DFT results

## BaIn2Te4 (Ama2)
HSE06 hybrid DFT results
calculated Eg: 2.0 eV